Computed values

* Cu$_3$AgSr$_2$As$_4$ in C222, #21, Li incorporated on the Cu sublattice (Li$_{\mathrm{Cu}}$) (4-fold site), substitution level 1/9: DFT (LDA) (remark: doubtful: it includes the strain energy of another functional's geometry) substitution energy -1.35 eV
* Y3Sc2InN6 in Cm, La substituting for Y (site 2 of 3), 1 in 6: DFT (LDA) (remark: doubtful: it includes the strain energy of another functional's geometry) substitution energy 2.03 eV
* Cd$_3$Se$_2$Te in Imm2, #44, Bi incorporated on the Se sublattice (Bi$_{\mathrm{Se}}$), substitution level 1/10: MACE-MPA-0+D3(BJ) (machine-learned potential) substitution energy 1.87 eV
* Pt$_2$SnS$_4$Se$_2$ in P3m1, #156, Sb incorporated on the Sn sublattice (Sb$_{\mathrm{Sn}}$), substitution level 1/4: optB86b-vdW (remark: doubtful: it includes the strain energy of another functional's geometry) substitution energy 0.87 eV
* Ni$_2$PdS$_4$ in I4$_1$/amd, #141, Co incorporated on the Ni sublattice (Co$_{\mathrm{Ni}}$), substitution level 1/8: hybrid DFT (HSE06) (remark: doubtful: it includes the strain energy of another functional's geometry) substitution energy -0.73 eV
* LuO$_2$ in C2/m, #12, Sc incorporated on the Lu sublattice (Sc$_{\mathrm{Lu}}$), substitution level 1/8: optB88-vdW (remark: doubtful: it includes the strain energy of another functional's geometry) substitution energy 0.08 eV
* Y$_2$CaSe$_4$ in P2/m, #10, I incorporated on the Se sublattice (I$_{\mathrm{Se}}$) (5-fold site), substitution level 1/16: vdW-DF-cx (remark: doubtful: it includes the strain energy of another functional's geometry) substitution energy 0.67 eV
* PtIrSi in F$\bar{4}$3m, #216, Ge incorporated on the Si sublattice (Ge$_{\mathrm{Si}}$), substitution level 1/8: hybrid DFT (HSE06) substitution energy 1.32 eV
* L10 FePt in P4/mmm, Ni substituting for Fe, 1 in 16: DFT (r2SCAN) substitution energy 0.20 eV
* ordered Sn$_{0.5}$Ge$_{0.5}$Te in Pm, #6, In incorporated on the Ge sublattice (In$_{\mathrm{Ge}}$) (site 2 of 2), substitution level 1/8: PET-OMat-S (machine-learned potential) substitution energy -0.44 eV
* GaTiMg$_2$ in P4/mmm, #123, Mo incorporated on the Ti sublattice (Mo$_{\mathrm{Ti}}$), substitution level 1/8: PET-OMat-S (machine-learned potential) substitution energy 0.99 eV
* IrTiSi in Pnma, #62, Sn incorporated on the Ir sublattice (Sn$_{\mathrm{Ir}}$), substitution level 1/8: DFT-PBEsol substitution energy 2.94 eV